Calculated properties

| crystal | system | method | remark | common logarithm of the desorption rate coefficient k_des in s⁻¹ at 200 °C | common logarithm of the desorption rate coefficient k_des in s⁻¹ at 300 °C | common logarithm of the desorption rate coefficient k_des in s⁻¹ at 400 °C |
|---|---|---|---|---|---|---|
| cyclo[C(CCH)CHCHCHCHCH](ads) on Mo(110) | - | detailed balance with unit sticking on optB88-vdW//rev-vdW-DF2 | the same calculation in rev-vdW-DF2 missed its lab check on binding energies | -36.5 | -26.7 | -19.9 |
| SiClI3 adsorbed on the Si-terminated NbSi2(10-12) surface | - | detailed balance with unit sticking on r²SCAN+rVV10//rev-vdW-DF2 | the same calculation in rev-vdW-DF2 missed its lab check on binding energies | 9.4 | 10.7 | 11.6 |
| SiHCl3(ads) on Co(0001) | - | detailed balance with unit sticking on r²SCAN+rVV10//rev-vdW-DF2 | the same calculation in rev-vdW-DF2 missed its lab check on binding energies; some starts fell apart, so it may be short-lived | 10.9 | 11.7 | 12.2 |
| CH3CH2CHCH2 adsorbed on Ru(10-15) | - | detailed balance with unit sticking on r²SCAN+rVV10//rev-vdW-DF2 | the same calculation in rev-vdW-DF2 missed its lab check on binding energies | -7.0 | -2.7 | 0.3 |
| TaCl3 adsorbed on the Al-terminated Al3Ta(110) surface | - | detailed balance with unit sticking on RPBE//rev-vdW-DF2 | the same calculation in rev-vdW-DF2 missed its lab check on binding energies; may be bound too weakly, as this method favours another spin | -12.0 | -7.0 | -3.5 |
| Mo/N-terminated β-Mo2N(001) with adsorbed H2 | - | detailed balance with unit sticking on optB88-vdW//rev-vdW-DF2 | the same calculation in rev-vdW-DF2 missed its lab check on binding energies | 9.9 | 10.7 | 11.3 |
| adsorbed HN(CH3)2 on Si/Ti-terminated Ti5Si3(0001) | - | detailed balance with unit sticking on RPBE//rev-vdW-DF2 | the same calculation in rev-vdW-DF2 missed its lab check on binding energies; the program warned about an electronic state | 10.7 | 11.7 | 12.4 |
| cyclo[CH2CH2CH2CH2CH2] on Si-terminated tetragonal MoSi2(112) | - | detailed balance with unit sticking on optB88-vdW//rev-vdW-DF2 | the same calculation in rev-vdW-DF2 missed its lab check on binding energies | 10.6 | 11.4 | 12.0 |
| CO2(ads) on Ir(111) | - | detailed balance with unit sticking on r²SCAN+rVV10//rev-vdW-DF2 | the same calculation in rev-vdW-DF2 missed its lab check on binding energies | 11.4 | 11.7 | 11.9 |
| CH2C(OH)CHCO(ads) on Ni(111) | - | detailed balance with unit sticking on r²SCAN+rVV10//rev-vdW-DF2 | the same calculation in rev-vdW-DF2 missed its lab check on binding energies | -10.3 | -5.2 | -1.6 |
| Rh(C2H4)2(acac) adsorbed on Rh(111) | acac: acetylacetonate | detailed balance with unit sticking on rev-vdW-DF2 | this method missed its lab check on binding energies | -6.2 | -1.6 | 1.6 |
| Ni(iPr-amd)2 adsorbed on Si-terminated NiSi2(111) | iPr-amd: N,N'-diisopropylacetamidinate | detailed balance with unit sticking on r²SCAN+rVV10//rev-vdW-DF2 | the same calculation in rev-vdW-DF2 missed its lab check on binding energies | -13.2 | -7.1 | -2.9 |
| SiH2Cl2 adsorbed on Si-terminated HfSi(210) (axes b < c < a) | - | detailed balance with unit sticking on RPBE//rev-vdW-DF2 | the same calculation in rev-vdW-DF2 missed its lab check on binding energies | 10.4 | 11.5 | 12.2 |
| adsorbed Si2Cl6 on Ni/Si-terminated NiSi(111) | - | detailed balance with unit sticking on optB88-vdW//rev-vdW-DF2 | the same calculation in rev-vdW-DF2 missed its lab check on binding energies | 10.1 | 11.2 | 11.9 |
| adsorbed AlClI2 on Al/Rh-terminated RhAl(110) | - | detailed balance with unit sticking on r²SCAN+rVV10//rev-vdW-DF2 | the same calculation in rev-vdW-DF2 missed its lab check on binding energies; a pose with a barely broken bond is lower; some starts fell apart, so it may be short-lived | -11.5 | -6.6 | -3.2 |
| Si3H8 on δ-Ni2Si(100), Ni-terminated, in the b < a < c axis setting | - | detailed balance with unit sticking on optB88-vdW//rev-vdW-DF2 | the same calculation in rev-vdW-DF2 missed its lab check on binding energies; an adsorbate has partly split | -15.2 | -9.2 | -5.1 |
| I2 on Si-terminated RhSi(011) (MnP prototype, axes b < a < c) | - | detailed balance with unit sticking on r²SCAN+rVV10//rev-vdW-DF2 | the same calculation in rev-vdW-DF2 missed its lab check on binding energies; some starts fell apart, so it may be short-lived | 2.8 | 4.9 | 6.4 |
| Al(Me-amd)(CH3)2 on Al3Sc(111), mixed Al/Sc termination | Me-amd: N,N'-dimethylacetamidinate | detailed balance with unit sticking on r²SCAN+rVV10//rev-vdW-DF2 | the same calculation in rev-vdW-DF2 missed its lab check on binding energies | 7.0 | 9.4 | 11.1 |
| Al(N(CH3)2)2F adsorbed on Al-terminated Al3Ti(110) | - | detailed balance with unit sticking on rev-vdW-DF2 | this method missed its lab check on binding energies | -9.6 | -4.5 | -0.9 |
| HCHO/C54-TiSi2(111) (Si-terminated) | - | detailed balance with unit sticking on optB88-vdW//rev-vdW-DF2 | the same calculation in rev-vdW-DF2 missed its lab check on binding energies | 2.1 | 4.7 | 6.5 |
| AlH2(iPr-amd) adsorbed on Cu(111) | iPr-amd: N,N'-diisopropylacetamidinate | detailed balance with unit sticking on rev-vdW-DF2 | this method missed its lab check on binding energies; some starts fell apart, so it may be short-lived | -0.3 | 2.8 | 5.0 |
| SiH3CH3 adsorbed on Si-terminated ZrSi2(021) (axes c < a < b) | - | detailed balance with unit sticking on r²SCAN+rVV10//rev-vdW-DF2 | the same calculation in rev-vdW-DF2 missed its lab check on binding energies | 11.0 | 11.7 | 12.2 |
| SiCl3OC(CH3)(CHC(CH3)(O)) on CoSi2(110) terminated by both Co and Si | - | detailed balance with unit sticking on optB88-vdW//rev-vdW-DF2 | the same calculation in rev-vdW-DF2 missed its lab check on binding energies; a lower, chelated state may have been missed | -0.2 | 3.3 | 5.7 |
| HCN adsorbed on W(110) | - | detailed balance with unit sticking on RPBE//rev-vdW-DF2 | the same calculation in rev-vdW-DF2 missed its lab check on binding energies | -12.9 | -7.7 | -4.0 |
| SiCl2I2 adsorbed on Si-terminated TiSi(210) (axes b < c < a) | - | detailed balance with unit sticking on RPBE//rev-vdW-DF2 | the same calculation in rev-vdW-DF2 missed its lab check on binding energies; an adsorbate has partly split; some starts fell apart, so it may be short-lived | 12.3 | 13.1 | 13.6 |
| adsorbed C2H6 on Al/Ni-terminated NiAl(110) | - | detailed balance with unit sticking on r²SCAN+rVV10//rev-vdW-DF2 | the same calculation in rev-vdW-DF2 missed its lab check on binding energies | 12.0 | 12.2 | 12.3 |
| adsorbed CH3NCH2 on Al/Ir-terminated IrAl(110) | - | detailed balance with unit sticking on r²SCAN+rVV10//rev-vdW-DF2 | the same calculation in rev-vdW-DF2 missed its lab check on binding energies | -0.7 | 2.5 | 4.8 |
| CH3 adsorbed on Ru/Si-terminated CsCl-type RuSi(110) | - | detailed balance with unit sticking on optB88-vdW//rev-vdW-DF2 | the same calculation in rev-vdW-DF2 missed its lab check on binding energies | -2.2 | 0.9 | 3.0 |
| Al(N(CH3)2)2(EtCp) adsorbed on Al-terminated RuAl(100) | - | detailed balance with unit sticking on rev-vdW-DF2 | this method missed its lab check on binding energies | -12.8 | -6.7 | -2.5 |